Calculated properties

We ran r²SCAN+SOC on a neutral Cu vacancy defect (v<sub>Cu</sub>) in CuIr<sub>2</sub>La<sub>2</sub> (C2/m) (30-atom host supercell) and found that its density of states within about 0.4 eV of the Fermi level is 0.594 states/eV per atom.
When NiRuHfSi<sub>2</sub> (I-4m2) is calculated with BEEF-vdW, the density of states within about 0.4 eV of the Fermi level is 0.476 states/eV per atom.
When Ca on the Mg site (Ca<sub>Mg</sub>) (site 1 of 2) in Pt<sub>12</sub>WMg<sub>3</sub> (P4/mmm) (1/6 substitution) is calculated with r²SCAN+rVV10, the density of states within about 0.4 eV of the Fermi level is 0.635 states/eV per atom.
When RuCrMo<sub>2</sub>N<sub>4</sub> (P-3m1) is calculated with mBEEF, the density of states within about 0.4 eV of the Fermi level is 0.660 states/eV per atom.
We ran PBEsol on a neutral interstitial O atom (O<sub>i</sub>) in ZrHf<sub>4</sub>Se<sub>6</sub>Te<sub>4</sub> (P3m1) (45-atom host supercell) and found that its density of states within about 0.4 eV of the Fermi level is 0.236 states/eV per atom.
We ran v2-sregTM on Ti6Ni7Al16 (Fm-3m) and found that its density of states within about 0.4 eV of the Fermi level is 0.416 states/eV per atom.
When AuBaGe (P6<sub>3</sub>/mmc) is calculated with r²SCAN+SOC, the density of states within about 0.4 eV of the Fermi level is 0.705 states/eV per atom.
We ran r²SCAN on neutral interstitial Ba (Ba<sub>i</sub>) in In<sub>2</sub>PdPtBa (P4/nmm) (30-atom host supercell) and found that its density of states within about 0.4 eV of the Fermi level is 0.494 states/eV per atom.
When a neutral Ti-on-Ag antisite (Ti<sub>Ag</sub>) (4-fold site) in Ag<sub>3</sub>Ti<sub>3</sub>S<sub>8</sub> (R-3m) (28-atom host supercell) is calculated with r²SCAN+D3(BJ)-ATM, the density of states within about 0.4 eV of the Fermi level is 0.438 states/eV per atom.
We ran PBEsol on a neutral Ga vacancy defect (v<sub>Ga</sub>) in Ga<sub>3</sub>Y (Pm-3m) (32-atom host supercell) (remark: doubtful) and found that its density of states within about 0.4 eV of the Fermi level is 0.386 states/eV per atom.
When Y on the Sr site (Y<sub>Sr</sub>) in RhSrAs (P6<sub>3</sub>/mmc) (1/8 substitution) is calculated with mBEEF, the density of states within about 0.4 eV of the Fermi level is 0.718 states/eV per atom.
We ran HSE12s on Hf substituting for Sc (next to 3 C) in Sc3GaCN (P-3m1) (1 in 18) and found that its density of states within about 0.4 eV of the Fermi level is 0.406 states/eV per atom.
We ran HSE06 on NiRu2Cu2Al5 (Cm) and found that its density of states within about 0.4 eV of the Fermi level is 0.297 states/eV per atom.
When GaPd<sub>7</sub>As<sub>2</sub>Te<sub>2</sub> (I4/mmm) is calculated with PBEsol, the density of states within about 0.4 eV of the Fermi level is 0.321 states/eV per atom.
When As on the Si site (As<sub>Si</sub>) in RhTi<sub>2</sub>Si<sub>2</sub> (P4/mbm) (1/12 substitution) is calculated with MS-PBEl, the density of states within about 0.4 eV of the Fermi level is 0.500 states/eV per atom.
When Si on the Al site (Si<sub>Al</sub>) (next to 2 Al and 6 Cu) in Al<sub>3</sub>Cu<sub>7</sub>Ca<sub>2</sub> (P2/m) (1/6 substitution) is calculated with HSE06, the density of states within about 0.4 eV of the Fermi level is 0.340 states/eV per atom.
When In<sub>4</sub>Ca<sub>3</sub>Ge<sub>2</sub> (P31m) is calculated with HSE12, the density of states within about 0.4 eV of the Fermi level is 0.295 states/eV per atom.
When Sb on the Mo site (Sb<sub>Mo</sub>) in γ-molybdenum monocarbide (P-6m2) (1/18 substitution) is calculated with vdW-DF3-opt2, the density of states within about 0.4 eV of the Fermi level is 0.285 states/eV per atom.
We ran r²SCAN on As on the Al site (As<sub>Al</sub>) in Al<sub>3</sub>Fe<sub>2</sub>Si (Fd-3m) (1/12 substitution) and found that its density of states within about 0.4 eV of the Fermi level is 0.504 states/eV per atom.
When Tl<sub>2</sub>Li<sub>5</sub> (R-3m) is calculated with r²SCAN+rVV10, the density of states within about 0.4 eV of the Fermi level is 0.334 states/eV per atom.
We ran HSE06 on Ni on the Cu site (Ni<sub>Cu</sub>) (next to 6 Cu and 6 Ti) in Al<sub>2</sub>CuTi (R-3m) (1/8 substitution) (remark: doubtful: the average over energy may be far from the value at the Fermi level itself, and can even change the other way) and found that its density of states within about 0.4 eV of the Fermi level is 0.562 states/eV per atom.
We ran OFR2 on Y<sub>3</sub>As<sub>2</sub>Bi (P-3m1) and found that its density of states within about 0.4 eV of the Fermi level is 0.185 states/eV per atom.
When CoW<sub>2</sub>Mo<sub>3</sub>Ta<sub>6</sub> (Immm) is calculated with r²SCAN, the density of states within about 0.4 eV of the Fermi level is 0.604 states/eV per atom, the shear modulus (Hill average) is 101.1 GPa, the Young's modulus (Hill average) is 266.5 GPa, the energy of mixing from Ta6Mo5Co and Ta6W5Co in the Immm structure is 5.397 meV/atom, the Poisson's ratio (Hill average) is 0.318 and the longitudinal speed of sound in a polycrystal is 4.977 km/s.
When Ag substituting for Pt in PtPdGe4 (R-3m) (1 in 4) is calculated with PBEsol, the density of states within about 0.4 eV of the Fermi level is 0.441 states/eV per atom.
We ran PBEsol on Cu<sub>6</sub>AsPS<sub>4</sub>Se<sub>4</sub> (Amm2) and found that its density of states within about 0.4 eV of the Fermi level is 0.241 states/eV per atom and its energy of mixing from Cu3AsS2Se2 and Cu3PS2Se2 in the Fmm2 structure is 5.072 meV/atom.
When a neutral Mo-on-W antisite (Mo<sub>W</sub>) in B2 W<sub>0.5</sub>Mo<sub>0.5</sub> (32-atom host supercell) is calculated with r²SCAN, the density of states within about 0.4 eV of the Fermi level is 0.495 states/eV per atom.
When rhombohedral Bi (R-3m) is calculated with TM (remark: doubtful), the density of states within about 0.4 eV of the Fermi level is 0.188 states/eV per atom.
We ran r²SCAN on W on the Cr site (W<sub>Cr</sub>) in FeCrAs (P-62m) (1/9 substitution) (remark: not the ground state) and found that its density of states within about 0.4 eV of the Fermi level is 0.901 states/eV per atom, its spin polarisation near the Fermi level is 2.92 %, its net spin moment of the cell is 33.65 μB and its largest spin moment on one atom is 2.881 μB.
We ran vdW-DF2 on B substituting for Al (site 1 of 4) in Ga4Al4N7As (Cm) (1 in 8) and found that its density of states within about 0.4 eV of the Fermi level is 0.039 states/eV per atom.
We ran TASK on Mn on the Ti site (Mn<sub>Ti</sub>) in Al<sub>3</sub>Ni<sub>2</sub>Ti (P4/mmm) (1/4 substitution) and found that its density of states within about 0.4 eV of the Fermi level is 0.401 states/eV per atom, its spin polarisation near the Fermi level is -2.34 %, its net spin moment of the cell is 2.72 μB and its largest spin moment on one atom is 3.665 μB.
We ran HSE06 on a neutral N vacancy defect (v<sub>N</sub>) in ZnZr<sub>8</sub>N<sub>4</sub> (P-1) (26-atom host supercell) and found that its density of states within about 0.4 eV of the Fermi level is 0.469 states/eV per atom.
When a neutral Ir-on-vanadium antisite (Ir<sub>V</sub>) in CoIr<sub>2</sub>V (P4/mmm) (32-atom host supercell) is calculated with HSE06, the density of states within about 0.4 eV of the Fermi level is 0.513 states/eV per atom.